Calculated properties

DFT-r2SCAN run on CoRhScZr [No. 216] finished: site moments (Sc) = -0.15 μB, site moments (Zr) = -0.18 μB, site moments (Co) = 1.51 μB, site moments (Rh) = 0.32 μB